| crystal | space group | method | V/N [Å^3/atom] |
|---|---|---|---|
| K2PdCl3Br | Amm2 | vdW-DF3-opt2 | 28.8 |
| MgBi₂O₆ | P4₂/mnm | r2SCAN | 12.7 |
| Sr2YScNi4Zn2 | C222 | AM05 | 19.4 |
| Ti₃SSe₃Te₂ | P3m1 | r²SCAN+D3(BJ) | 23.1 |